Computed values

Calculations on ScAlO6H6 (P21, no. 4) with DD-r²SCANH yield a calculated band gap of 9.29 eV.
Calculations on Mn2Cs3F9 (Cm, no. 8) with r²SCAN+U+rVV10 (remark: the magnetic order is undecided) yield a maximum magnetic moment on an individual atom of 3.21 μ_B, a magnetic polarization J of 0.36 T and an energy of the lowest non-ferromagnetic order relative to the ferromagnetic state of 0.0 meV per magnetic atom.
With DFT (r2SCAN), we obtain for RuAg3O4 (P-1, no. 2) a net magnetic moment μ of 0.38 Bohr magnetons per atom.
With r²SCAN+rVV10, we obtain for AlBeAsTe (Pmn21, no. 31) a ΔE_f of -0.51 eV/atom.
With DFT (PBE), we obtain for Pt5CrAs (P4/mmm, no. 123) a volume of 16.1 Å^3/atom.
With hybrid DFT (HSE06), we obtain for CuTaB2O6 (P-1, no. 2) a calculated band gap of 3.31 eV.
Calculations on NaLi2GaP2 (P-4m2) with r²SCAN+rVV10 yield a density of 2.74 g/cm3, an energy above the convex hull of competing phases of 26 meV per atom and a cohesion energy of 3.09 eV/atom.
Calculations on PdCrP (Pnma, no. 62) with DFT (PBE) yield a ΔE_f of -0.37 eV/atom.